Calculated properties

Q: What does r²SCAN give for FePt2O6 in No. 162 (600 K)?
A: The median phonon mean free path for heat conduction is 11 nm, the median speed of heat-carrying phonons is 2.4 km/s and the median τph (heat carriers) is 4.3 ps.

Task: estimate the r2SCAN+rVV10 result for Tl2B2Se7 in No. 15 (600 K).
Answer: median phonon mean free path for heat conduction 6.6 nm, median speed of heat-carrying phonons 1.3 km/s and median τph (heat carriers) 5.2 ps

Task: estimate the r2SCAN+rVV10 result for In7S10 in No. 155 (600 K).
Answer: median phonon mean free path for heat conduction 33 nm, median speed of heat-carrying phonons 1.7 km/s and median τph (heat carriers) 14 ps

Q: What does r²SCAN give for Zn3BeS4 in No. 121 (600 K)?
A: The median phonon mean free path for heat conduction is 100 nm, the median speed of heat-carrying phonons is 3.2 km/s and the median τph (heat carriers) is 29 ps.

Q: What does r2SCAN+U give for FeAs3O9 in No. 9 (600 K)?
A: The median phonon mean free path for heat conduction is 12 nm, the median speed of heat-carrying phonons is 2.6 km/s and the median τph (heat carriers) is 4.5 ps.

Task: estimate the r²SCAN result for Zn2GeS4 in No. 121 (300 K).
Answer: median phonon mean free path for heat conduction 160 nm, median speed of heat-carrying phonons 2.7 km/s and median τph (heat carriers) 50 ps

Task: estimate the r²SCAN result for Cr in No. 223 (600 K).
Answer: median phonon mean free path for heat conduction 39 nm, median speed of heat-carrying phonons 3.3 km/s and median τph (heat carriers) 12 ps

Q: What does r2SCAN+rVV10 give for spinel Ho2CdS4 (600 K)?
A: The median phonon mean free path for heat conduction is 58 nm, the median speed of heat-carrying phonons is 2.0 km/s and the median τph (heat carriers) is 33 ps.

Q: What does r2SCAN+rVV10 give for vacancy-ordered double perovskite Cs2SnBr6 in No. 225 (300 K)?
A: The median phonon mean free path for heat conduction is 8.2 nm, the median speed of heat-carrying phonons is 1.3 km/s and the median τph (heat carriers) is 6.1 ps.

Q: What does r2SCAN+rVV10 give for Sr2BiGaSe5 in No. 36 (600 K)?
A: The median phonon mean free path for heat conduction is 7.5 nm, the median speed of heat-carrying phonons is 1.6 km/s and the median τph (heat carriers) is 4.5 ps.

Q: What does r²SCAN give for Sr3WO6 in No. 148 (300 K)?
A: The median phonon mean free path for heat conduction is 67 nm, the median speed of heat-carrying phonons is 2.5 km/s and the median τph (heat carriers) is 23 ps.

Q: What does r²SCAN give for La6FeGe2S14 in No. 143 (300 K)?
A: The median phonon mean free path for heat conduction is 12 nm, the median speed of heat-carrying phonons is 2.3 km/s and the median τph (heat carriers) is 4.0 ps.